AgCNO in Cmcm, No. 63 by DFT (r2SCAN) => optical permittivity ε_opt 4.20
Cd3In in Pm-3m by r2SCAN+rVV10 => magnetization M 0.00 μ_B/atom
PaPt5 in F-43m by DFT (r2SCAN) => magnetization M 0.00 μ_B/atom
titanium bismuth nitride Ti₂Bi₂N in P3̄m1, No. 164 by DFT (r2SCAN) => ρ 8.58 g/cm3, electronic density of states at the Fermi level N(EF) 0.471 per eV per atom
lanthanum magnesium platinum oxide La₂MgPtO₆ in P2₁/c, No. 14 by DFT (r2SCAN) => relative coherence contribution to the lattice thermal conductivity at 300 K (r2SCAN) 7 %, mean relative phonon linewidth at 300 K (r2SCAN) 2.2 %, LTC in the direction of easiest heat flow at 300 K from the phonon Boltzmann equation at the r2SCAN level 5.54 W/(m K), phonon MFP at 50% of cumulative κL at 300 K from the Boltzmann transport equation with r2SCAN 57.5 nm, isotopically pure average lattice thermal conductivity at 300 K (r2SCAN, BTE) 5.04 W/(m K), four-phonon scattering fraction for heat-carrying modes at 300 K from the Boltzmann transport equation with r2SCAN 5 %
double perovskite InCs₂SbCl₆ by r2SCAN+rVV10 => ρ 3.51 g/cm3, E_compound − E_competing phases 147 meV per atom, cohesive energy (E_coh) 3.10 eV per atom
Co-Rh-Zn compound CoRh₂Zn in Pmc2₁, No. 26 by DFT (r2SCAN) (remark: the magnetic order is undecided) => magnetization M 0.00 μ_B/atom
Ti-Ru-Bi compound Ti₆RuBi₂ in P6̄2m, No. 189 by DFT (r2SCAN) => magnetization M 0.00 μ_B/atom
AZTS in I4̄, No. 82 by r2SCAN+rVV10 => electron effective mass for density of states calculations 0.16 mₑ, electron effective mass in the lightest direction 0.15 mₑ, effective electron mass mn* in the direction of largest mass 0.18 mₑ, splitting between the lowest and next conduction bands at the conduction band minimum 1.91 eV, hole density-of-states effective mass 0.83 mₑ, lowest hole effective mass in any crystal direction 0.50 mₑ
ε-TiH2 in I4/mmm by anisotropic Eliashberg theory in PBEsol => critical temperature within the anisotropic Migdal–Eliashberg formalism 0.0 K
Ta₄Sc₂O₂Se₁₁ in P3̄m1, No. 164 by r2SCAN+rVV10 => E_f -1.31 eV per atom
BiRbSbF₇ in P2₁, No. 4 by DFT (r2SCAN) => magnetization M 0.00 μ_B/atom